hexagonal InS [P6₃/mmc]
functional: derived from AMSET without the carriers' screening of phonons (r2SCAN's bands fitted to HSE06's, with spin-orbit coupling), and from the phonons' Boltzmann equation (r2SCAN+rVV10)
n-type zT_max at 600 K with κ_lat extrapolated from 300 K: 0.061

monoclinic CdCu₂SiSeS₃ [Cm]
functional: derived from AMSET without the carriers' screening of phonons (r2SCAN's bands fitted to HSE06's, with spin-orbit coupling), and from the phonons' Boltzmann equation (r2SCAN)
n-type zT_max at 600 K with κ_lat extrapolated from 300 K: 0.151

Ba4In2Te2Se5 [Imm2], temperature: 600, bands: hse06, carriers: electrons, doping: 19
functional: derived from AMSET without the carriers' screening of phonons (r2SCAN's bands fitted to HSE06's, with spin-orbit coupling), and from the phonons' Boltzmann equation (r2SCAN)
n-type zT_max at 600 K with κ_lat extrapolated from 300 K: 0.243

hexagonal Ba₃As₂P [P-62m]
functional: derived from AMSET without the carriers' screening of phonons (r2SCAN's bands fitted to HSE06's, with spin-orbit coupling), and from the phonons' Boltzmann equation (r2SCAN+rVV10)
n-type zT_max at 600 K with κ_lat extrapolated from 300 K: 0.227

orthorhombic SnMgAsP [I2₁2₁2₁]
functional: derived from AMSET without the carriers' screening of phonons (r2SCAN's bands fitted to HSE06's, with spin-orbit coupling), and from the phonons' Boltzmann equation (r2SCAN+rVV10)
n-type zT_max at 600 K with κ_lat extrapolated from 300 K: 0.074

rhombohedral ordered SrSe₀.₅S₀.₅ [R-3m]
functional: derived from AMSET without the carriers' screening of phonons (r2SCAN's bands fitted to HSE06's, with spin-orbit coupling), and from the phonons' Boltzmann equation (r2SCAN)
n-type zT_max at 600 K with κ_lat extrapolated from 300 K: 0.124

tetragonal AlLiTe₂ [I-42d]
functional: derived from AMSET without the carriers' screening of phonons (r2SCAN's bands fitted to HSE06's, with spin-orbit coupling), and from the phonons' Boltzmann equation (r2SCAN)
n-type zT_max at 600 K with κ_lat extrapolated from 300 K: 0.239

orthorhombic BeCdSe₂ [Pna2₁]
functional: derived from AMSET without the carriers' screening of phonons (r2SCAN's bands fitted to HSE06's, with spin-orbit coupling), and from the phonons' Boltzmann equation (r2SCAN+rVV10)
n-type zT_max at 600 K with κ_lat extrapolated from 300 K: 0.069

In4Se3 [Pnnm]
functional: derived from AMSET without the carriers' screening of phonons (r2SCAN's bands fitted to HSE06's, with spin-orbit coupling), and from the phonons' Boltzmann equation (r2SCAN+rVV10)
n-type zT_max at 600 K with κ_lat extrapolated from 300 K: 0.588

tetragonal InCu₂BS₄ [I-4]
functional: derived from AMSET without the carriers' screening of phonons (r2SCAN's bands fitted to HSE06's, with spin-orbit coupling), and from the phonons' Boltzmann equation (r2SCAN)
n-type zT_max at 600 K with κ_lat extrapolated from 300 K: 0.15

tetragonal ordered Mg₀.₂₅Zn₀.₇₅Se [I-42m]
functional: derived from AMSET without the carriers' screening of phonons (r2SCAN's bands fitted to HSE06's, with spin-orbit coupling), and from the phonons' Boltzmann equation (r2SCAN)
n-type zT_max at 600 K with κ_lat extrapolated from 300 K: 0.0389

trigonal ordered Mg₀.₈Cd₀.₂Se [P3m1]
functional: derived from AMSET without the carriers' screening of phonons (r2SCAN's bands fitted to HSE06's, with spin-orbit coupling), and from the phonons' Boltzmann equation (r2SCAN+rVV10)
n-type zT_max at 600 K with κ_lat extrapolated from 300 K: 0.032

RbCu2TaS4 [Ama2]
functional: derived from AMSET without the carriers' screening of phonons (r2SCAN's bands fitted to HSE06's, with spin-orbit coupling), and from the phonons' Boltzmann equation (r2SCAN)
n-type zT_max at 600 K with κ_lat extrapolated from 300 K: 0.344

orthorhombic NaSb₃O₄Br₂ [Amm2]
functional: derived from AMSET without the carriers' screening of phonons (r2SCAN's bands fitted to HSE06's, with spin-orbit coupling), and from the phonons' Boltzmann equation (r2SCAN+rVV10)
n-type zT_max at 600 K with κ_lat extrapolated from 300 K: 0.088

triclinic In₃AsSe₆ [P-1]
functional: derived from AMSET without the carriers' screening of phonons (r2SCAN's bands fitted to HSE06's, with spin-orbit coupling), and from the phonons' Boltzmann equation (r2SCAN+rVV10)
n-type zT_max at 600 K with κ_lat extrapolated from 300 K: 0.54

cubic SnS₂ [Fd-3m]
functional: derived from AMSET without the carriers' screening of phonons (r2SCAN's bands fitted to HSE06's, with spin-orbit coupling), and from the phonons' Boltzmann equation (r2SCAN)
n-type zT_max at 600 K with κ_lat extrapolated from 300 K: 0.168

monoclinic LiSiS₂ [P2/m]
functional: derived from AMSET without the carriers' screening of phonons (r2SCAN's bands fitted to HSE06's, with spin-orbit coupling), and from the phonons' Boltzmann equation (r2SCAN)
n-type zT_max at 600 K with κ_lat extrapolated from 300 K: 0.271

orthorhombic AgK₂Sb [Cmcm]
functional: derived from AMSET without the carriers' screening of phonons (r2SCAN's bands fitted to HSE06's, with spin-orbit coupling), and from the phonons' Boltzmann equation (r2SCAN)
n-type zT_max at 600 K with κ_lat extrapolated from 300 K: 0.425

zinc-blende CdTe [F-43m], temperature: 300
functional: derived from AMSET without the carriers' screening of phonons (r2SCAN's bands fitted to HSE06's, with spin-orbit coupling), and from the phonons' Boltzmann equation (r2SCAN+rVV10)
n-type zT_max at 600 K with κ_lat extrapolated from 300 K: 0.114

orthorhombic BeZn₂O₃ [Imm2]
functional: derived from AMSET without the carriers' screening of phonons (r2SCAN's bands fitted to HSE06's, with spin-orbit coupling), and from the phonons' Boltzmann equation (r2SCAN+rVV10)
n-type zT_max at 600 K with κ_lat extrapolated from 300 K: 0.0112

tetragonal BeHgS₂ [I-42d]
functional: derived from AMSET without the carriers' screening of phonons (r2SCAN's bands fitted to HSE06's, with spin-orbit coupling), and from the phonons' Boltzmann equation (r2SCAN)
n-type zT_max at 600 K with κ_lat extrapolated from 300 K: 0.144

chalcopyrite ZnGeP₂
functional: derived from AMSET without the carriers' screening of phonons (r2SCAN's bands fitted to HSE06's, with spin-orbit coupling), and from the phonons' Boltzmann equation (r2SCAN)
n-type zT_max at 600 K with κ_lat extrapolated from 300 K: 0.1884

monoclinic ordered RuSe₀.₅S₁.₅ [P2₁]
functional: derived from AMSET without the carriers' screening of phonons (r2SCAN's bands fitted to HSE06's, with spin-orbit coupling), and from the phonons' Boltzmann equation (r2SCAN+rVV10)
n-type zT_max at 600 K with κ_lat extrapolated from 300 K: 0.104

4H-ZnS
functional: derived from AMSET without the carriers' screening of phonons (r2SCAN's bands fitted to HSE06's, with spin-orbit coupling), and from the phonons' Boltzmann equation (r2SCAN)
n-type zT_max at 600 K with κ_lat extrapolated from 300 K: 0.0163